Computed values

* strontium nickel rhodium antimonide (Sr2Ni3RhSb4) [#115]: r²SCAN unscreened Drude ħω_p 3.83 eV, lowest principal unscreened plasma frequency 2.12 eV, lowest plasmon energy ħω_pl 14.33 eV, Q_LSP (−ε′/ε″) at 633 nm 0.25, percentage of solar radiation absorbed by an opaque slab 44 %, VLT (10 nm film) 43 %
* intermetallic CaAu8Al4 [#139]: r²SCAN unscreened Drude ħω_p 5.52 eV, lowest principal unscreened plasma frequency 5.40 eV, lowest plasmon energy ħω_pl 12.72 eV, Q_LSP (−ε′/ε″) at 633 nm 1.1, percentage of solar radiation absorbed by an opaque slab 26 %, VLT (10 nm film) 29 %
* YAg3Al2 [Cmcm]: r²SCAN unscreened Drude ħω_p 4.20 eV, lowest principal unscreened plasma frequency 3.95 eV, lowest plasmon energy ħω_pl 11.49 eV, Q_LSP (−ε′/ε″) at 633 nm 0.23, percentage of solar radiation absorbed by an opaque slab 38 %, VLT (10 nm film) 26 %
* intermetallic TiFe4Sn [#216]: r²SCAN unscreened Drude ħω_p 2.15 eV, lowest plasmon energy ħω_pl 15.64 eV, Q_LSP (−ε′/ε″) at 633 nm 0.09, percentage of solar radiation absorbed by an opaque slab 41 %, VLT (10 nm film) 20 %, average interband contribution to Im(ε) in the 800–2500 nm range 45
* Ba2Pd3CuSn4 [P-4m2]: r²SCAN unscreened Drude ħω_p 4.30 eV, lowest principal unscreened plasma frequency 3.01 eV, lowest plasmon energy ħω_pl 11.37 eV, Q_LSP (−ε′/ε″) at 633 nm 0.76, percentage of solar radiation absorbed by an opaque slab 38 %, VLT (10 nm film) 43 %
* intermetallic ZnGa3Al3 [#176]: r²SCAN unscreened Drude ħω_p 10.49 eV, lowest principal unscreened plasma frequency 10.42 eV, lowest plasmon energy ħω_pl 14.39 eV, Q_LSP (−ε′/ε″) at 633 nm 6.9, percentage of solar radiation absorbed by an opaque slab 4 %, VLT (10 nm film) 9 %
* lithium copper germanide (LiCu2Ge) [#225]: r²SCAN unscreened Drude ħω_p 7.70 eV, lowest plasmon energy ħω_pl 2.12 eV, extent of the optically clear region above the plasmon energy 0.09 eV, Q_LSP (−ε′/ε″) at 633 nm 3.3, percentage of solar radiation absorbed by an opaque slab 29 %, VLT (10 nm film) 76 %
* intermetallic Sc2MgRu [#123]: r²SCAN unscreened Drude ħω_p 3.50 eV, lowest principal unscreened plasma frequency 2.90 eV, lowest plasmon energy ħω_pl 12.21 eV, Q_LSP (−ε′/ε″) at 633 nm 0.08, percentage of solar radiation absorbed by an opaque slab 44 %, VLT (10 nm film) 27 %
* intermetallic Ca2IrGa2 [#12]: r²SCAN unscreened Drude ħω_p 2.93 eV, lowest principal unscreened plasma frequency 1.88 eV, lowest plasmon energy ħω_pl 12.94 eV, Q_LSP (−ε′/ε″) at 633 nm 0.06, percentage of solar radiation absorbed by an opaque slab 45 %, VLT (10 nm film) 31 %
* intermetallic Ca2Zn2Sn [#65]: r²SCAN unscreened Drude ħω_p 5.03 eV, lowest principal unscreened plasma frequency 3.08 eV, lowest plasmon energy ħω_pl 12.09 eV, Q_LSP (−ε′/ε″) at 633 nm 0.75, percentage of solar radiation absorbed by an opaque slab 37 %, VLT (10 nm film) 39 %
* intermetallic Ta2FePd [#123]: r²SCAN unscreened Drude ħω_p 5.14 eV, lowest principal unscreened plasma frequency 4.12 eV, lowest plasmon energy ħω_pl 15.84 eV, Q_LSP (−ε′/ε″) at 633 nm 0.29, percentage of solar radiation absorbed by an opaque slab 36 %, VLT (10 nm film) 24 %
* lithium plutonium nitride (LiPuN2) [#141]: r²SCAN unscreened Drude ħω_p 1.02 eV, lowest plasmon energy ħω_pl 11.44 eV, percentage of solar radiation absorbed by an opaque slab 69 %, VLT (10 nm film) 55 %, hyperbolic bandwidth 0.00 eV, average interband contribution to Im(ε) in the 800–2500 nm range 10
* hafnium palladium silicide (HfPd2Si2) [#139]: r²SCAN unscreened Drude ħω_p 5.62 eV, lowest principal unscreened plasma frequency 4.83 eV, lowest plasmon energy ħω_pl 17.16 eV, percentage of solar radiation absorbed by an opaque slab 43 %, VLT (10 nm film) 29 %, hyperbolic bandwidth 0.00 eV
* strontium copper arsenide (SrCu5As3) [#63]: r²SCAN unscreened Drude ħω_p 3.47 eV, lowest principal unscreened plasma frequency 2.25 eV, lowest plasmon energy ħω_pl 15.45 eV, percentage of solar radiation absorbed by an opaque slab 52 %, VLT (10 nm film) 36 %, hyperbolic bandwidth 0.00 eV
* scandium nickel germanide (Sc6Ni5Ge) [#65]: r²SCAN unscreened Drude ħω_p 4.34 eV, lowest principal unscreened plasma frequency 4.15 eV, lowest plasmon energy ħω_pl 13.79 eV, percentage of solar radiation absorbed by an opaque slab 44 %, VLT (10 nm film) 42 %, hyperbolic bandwidth 0.00 eV
* Sr3Pd2Ag9 [Immm]: r²SCAN unscreened Drude ħω_p 4.65 eV, lowest principal unscreened plasma frequency 4.43 eV, lowest plasmon energy ħω_pl 7.36 eV, Q_LSP (−ε′/ε″) at 633 nm 0.94, percentage of solar radiation absorbed by an opaque slab 33 %, VLT (10 nm film) 46 %
* Ni2ZnSi [Fm-3m]: r²SCAN unscreened Drude ħω_p 7.42 eV, lowest plasmon energy ħω_pl 19.20 eV, Q_LSP (−ε′/ε″) at 633 nm 0.10, percentage of solar radiation absorbed by an opaque slab 38 %, VLT (10 nm film) 50 %, average interband contribution to Im(ε) in the 800–2500 nm range 2.0
* Sc6Sb3As2Te [#12]: r²SCAN unscreened Drude ħω_p 3.05 eV, lowest principal unscreened plasma frequency 2.88 eV, lowest plasmon energy ħω_pl 16.33 eV, percentage of solar radiation absorbed by an opaque slab 59 %, VLT (10 nm film) 34 %, hyperbolic bandwidth 0.00 eV
* rhodium palladium germanide (RhPd3Ge2) [#26]: r²SCAN unscreened Drude ħω_p 3.09 eV, lowest principal unscreened plasma frequency 2.08 eV, lowest plasmon energy ħω_pl 17.68 eV, Q_LSP (−ε′/ε″) at 633 nm 0.01, percentage of solar radiation absorbed by an opaque slab 44 %, VLT (10 nm film) 24 %
* intermetallic HfTa5Nb6 [#71]: r²SCAN unscreened Drude ħω_p 6.63 eV, lowest principal unscreened plasma frequency 5.97 eV, lowest plasmon energy ħω_pl 13.80 eV, Q_LSP (−ε′/ε″) at 633 nm 0.59, percentage of solar radiation absorbed by an opaque slab 31 %, VLT (10 nm film) 37 %
* intermetallic Ta4ZnGa [#124]: r²SCAN unscreened Drude ħω_p 3.72 eV, lowest principal unscreened plasma frequency 3.05 eV, lowest plasmon energy ħω_pl 19.49 eV, percentage of solar radiation absorbed by an opaque slab 45 %, VLT (10 nm film) 20 %, hyperbolic bandwidth 0.00 eV
* Mn4AuS8 [F-43m]: r²SCAN unscreened Drude ħω_p 1.93 eV, lowest plasmon energy ħω_pl 20.32 eV, percentage of solar radiation absorbed by an opaque slab 59 %, VLT (10 nm film) 40 %, average interband contribution to Im(ε) in the 800–2500 nm range 14
* intermetallic Ti4Ru3Ir [#47]: r²SCAN unscreened Drude ħω_p 4.16 eV, lowest principal unscreened plasma frequency 3.58 eV, lowest plasmon energy ħω_pl 11.12 eV, percentage of solar radiation absorbed by an opaque slab 44 %, VLT (10 nm film) 12 %, hyperbolic bandwidth 0.00 eV
* La5P4Te [Immm]: r2SCAN+rVV10 unscreened Drude ħω_p 2.80 eV, lowest principal unscreened plasma frequency 2.36 eV, lowest plasmon energy ħω_pl 0.95 eV, interband absorption edge 1.44 eV, extent of the optically clear region above the plasmon energy 0.49 eV, percentage of solar radiation absorbed by an opaque slab 67 %